Compound	Space group	Method	S-wave velocity of the polycrystalline material [km s⁻¹]	Debye temperature from elastic constants [K]
PbSnSSe	Cm	DFT-PBEsol	1.617	181.9
ordered Hf0.5Ti0.5Ir	Imma	PET-OMat-S (machine-learned potential)	1.853	245.1
CsTaOBr3Cl	P1	DFT-PBEsol	1.341	144.2
B7NP6	R3	DFT-PBEsol	7.548	1122
Hf4 Sc1 Ti1	Amm2	PET-OMAD-S (machine-learned potential)	1.842	222.5
Ag2 C3 Cu1 N3 S2 Se1	Cm	SevenNet-0 (machine-learned potential)	1.101	132.5
AlWN3	P21/m	DFT (r2SCAN)	2.485	348.4
Co2 Fe6 Ni1 Pd3	C2/m	PET-OMat-S (machine-learned potential)	2.747	392.7
Cl1 F1 Lu1 O6 S2 Sc1	Pm	DFT-PBEsol	2.514	330.5
Co1 Y3 Zn2	P4/mmm	hybrid DFT (HSE06)	2.678	313.8
Al2 As1 B1 P2	I-4m2	DFT-PBEsol	4.164	526.8
Ir3 Pb1 Sn2	R32	PET-OMAD-S (machine-learned potential)	1.771	220.1
Ag4 Pd4 Pt1	I4/mmm	DFT-PBEsol	2.112	284.1
Ir1 Mo2 Pd5	Amm2	PET-OMAD-S (machine-learned potential)	2.627	359.8
Co3 Cu1 W2	R-3m	DFT-PBEsol	3.162	460.9
Al3 As2 Ga2 N3	Imm2	DFT-PBEsol	3.613	489.2
Al6 C6 Ca2 Mg1	P-31m	DFT-PBEsol	5.955	843.0
BaSr2CaTe4	P2/m	DFT-PBEsol	2.066	206.2
Mg1 Se2 Te2 Zn3	Pm	DFT-PBEsol	2.075	233.0
V2Cr2Mo	Amm2	MACE-MPA-0 (machine-learned potential)	3.400	481.3
Ga1 In5 Ir4 Pd2	I4/mmm	PET-OMAD-S (machine-learned potential)	2.022	266.9
Al1 Na1 Se2	C2	DFT-PBEsol	1.238	124.8
Li2Tl2STe3	C2	DFT-PBEsol	1.348	144.1
ordered Y2Se0.5S2.5	P-1	PET-OMat-S (machine-learned potential)	2.852	315.8